Simulation summary

| Crystal | Space group | System | Theory | Remark | Result |
|---|---|---|---|---|---|
| low quartz (SiO₂) | - | As substituting for Si, charge state -1 | r²SCAN | such values missed their lab check | initial-state O 1s binding-energy shift from the perfect crystal (mean over 2 atoms 1.8 Å from the defect's centre) -1.44 eV; initial-state O 1s binding-energy shift from the perfect crystal (mean over 2 atoms 1.9 Å from the defect's centre) -2.48 eV; initial-state Si 2p binding-energy shift from the perfect crystal (one atom 3.2 Å from the defect's centre, the 3rd highest in value of 3 sorts there) -1.60 eV; initial-state Si 2p binding-energy shift from the perfect crystal (one atom 3.2 Å from the defect's centre, the 2nd highest in value of 3 sorts there) -1.48 eV; initial-state Si 2p binding-energy shift from the perfect crystal (mean over 2 atoms 3.2 Å from the defect's centre, the highest in value of 3 sorts there) -1.02 eV; initial-state O 1s binding-energy shift from the perfect crystal (mean over 2 atoms 3.4 Å from the defect's centre) -0.66 eV |
| α-Al₂O₃ | R-3c | complex of Cl substituting for O and C substituting for O, charge state +1 | r²SCAN | such values missed their lab check | initial-state O 1s binding-energy shift from the perfect crystal (one atom 2.4 Å from the defect's centre) -0.24 eV; initial-state O 1s binding-energy shift from the perfect crystal (one atom 2.5 Å from the defect's centre, the lower in value of 2 sorts there) 0.27 eV; initial-state O 1s binding-energy shift from the perfect crystal (one atom 2.5 Å from the defect's centre, the higher in value of 2 sorts there) 0.35 eV; initial-state O 1s binding-energy shift from the perfect crystal (one atom 2.6 Å from the defect's centre) 0.35 eV; initial-state O 1s binding-energy shift from the perfect crystal (one atom 3.1 Å from the defect's centre) 0.47 eV; initial-state O 1s binding-energy shift from the perfect crystal (one atom 3.2 Å from the defect's centre) 0.59 eV |
| m-HfO₂ | - | complex of a native O interstitial and Zr substituting for Hf, charge state -2 | r²SCAN | such values missed their lab check | initial-state O 1s binding-energy shift from the perfect crystal (one atom 3.6 Å from the defect's centre) -0.61 eV |
| Ga1 In1 O4 Zn1 | P2/m | complex of W substituting for In and Mg substituting for Zn, Ga and Zn arranged in rows, +3 charge state, 6-fold oxygen-coordinated In site, bond lengths 2.15 to 2.21 Å | r²SCAN | such values missed their lab check | initial-state O 1s binding-energy shift from the perfect crystal (one atom 3.0 Å from the defect's centre, the higher in value of 2 sorts there) 1.76 eV; initial-state O 1s binding-energy shift from the perfect crystal (one atom 3.1 Å from the defect's centre) 0.47 eV; initial-state O 1s binding-energy shift from the perfect crystal (one atom 3.7 Å from the defect's centre) 1.38 eV; initial-state O 1s binding-energy shift from the perfect crystal (one atom 3.8 Å from the defect's centre) 1.00 eV |